Computed values

With ωB97M-V/C-PCM//B3LYP-D4, we obtain for the reaction of H3PO4 with Ti(OH)2F–OTi(OH)3 (model compound for TiO2) that cleaves the Ti–O linkage in aqueous solution (with 3 extra explicit water molecules and 1 M etchant, route where the new group first attaches to the metal) (remark: this method missed its lab check; the change with temperature is unreliable; rough, as its top isn't a saddle; the metal has fewer neighbors than in many solids, so may react far more easily than its film; the metal may hold too few waters; ωB97M-V's barriers on metals are below measured ones; forms with a further bridge, which can be much lower, were left out) a per-bond log10 TST rate (rate in s⁻¹) for 1 M etchant at T = 80 °C of 3.7 and a per-bond log10 TST rate (rate in s⁻¹) for 1 M etchant at T = 160 °C of 5.4.
Calculations on dissociative electron attachment to gas-phase TaO2H yielding TaO2⁻ + H with B2GP-PLYP-D3(BJ)//ωB97X-D3(BJ) (remark: not checked against measurements) yield a minimum energy thermochemically required for the reaction at 0 K of 0.78 eV.
With PBEsol ΔSCF on r²SCAN+rVV10 geometries, we obtain for a Cl atom (bonded to Al; one of 3 alike) of intact adsorbed AlCl3 on silicon (100) surface in the 2×1 reconstruction with one hydrogen atom bonded to each dimer atom (adsorbate coverage of 0.85 per nm²) (remark: not checked against measurements) a Cl 2p3/2 binding energy shift relative to Cl bonded to Al in gas-phase AlCl3 of -2.55 eV.
With r²SCAN + T-matrix and Boltzmann transport, we obtain for a Be_Si center in 3C-carborundum ([defect] = 1×10²⁰ cm⁻³, q = -2, ignoring scattering from mobile carriers) (remark: this method missed its lab check on dopants that give free carriers; the defect's scattering is probably a little low; the change in the bonds probably reaches beyond the atoms calculated) a LTC at 300 K with the defect modelled solely by changes in interatomic force constants of 347 W/(m·K).
Calculations on vacancy-assisted W migration in NiAl (nickel monoaluminide) (Pm-3m) (Al-site substitutional–vacancy pair, vacancy also on the Al site) with DFT-r2SCAN (remark: not checked against measurements; activation energies built on it missed their lab check) yield an activation energy for migration in three dimensions of 2.67 eV and a maximum saddle-point energy of the dopant-moving jumps, with the lowest dopant–vacancy pair as zero of 2.67 eV.
Calculations on the reaction [C2H5S]* + MoCl5 → Cl* + [C2H5S]MoCl4 at a full inhibitor layer of ethanethiol (bound by EtSH → C2H5S* + ½ H2; 5.9 per nm²) on clean Mo(110) (A = 1.54 nm², P = 10 Pa) with transition-state theory on optB88-vdW//r²SCAN+rVV10 (remark: not checked against measurements; each molecule is taken to wait as the bound ion; from a constrained structure, not a true saddle; the products lie above the transition state; the top may be a constrained point on the way into the layer; with estimated vibrations) yield a log10 of the reaction probability per impingement at T = 400 °C of -0.4.
Calculations on the reaction Ir(C2H4)2(Cp)* + H* → Ir(C2H4)2* + CpH* on Al/Ir-terminated IrAl(110) with r²SCAN+rVV10//rev-vdW-DF2 (remark: the same calculation in rev-vdW-DF2 missed its lab check; DFT didn't follow the whole path) yield an activation barrier from reactants adsorbed at infinite separation of 0.98 eV.
Calculations on a P_i center in Ru (ruthenium metal) (P6_3/mmc) (p(PH3) = p(H2) = 1 bar, assuming no compound formation) with RPBE on rescaled r²SCAN geometries (remark: not checked against measurements; the small cell strains the interstitial, raising its energy) yield a log10 of the phosphorus solubility (atoms per host atom) at 100 °C of -43.0, a log10 of the phosphorus solubility (atoms per host atom) at 400 °C of -23.8 and a log10 of the phosphorus solubility (atoms per host atom) at 800 °C of -14.7.